Calculated properties

formula, space group, method, remark, ΔEf [eV/atom]
La2ScAlO6, "Fm-3m, no. 225", PBE, doubtful: it includes the strain energy of another functional's geometry, -3.42
NaTl-type LiZn, Fd-3m, LDA, -, -0.20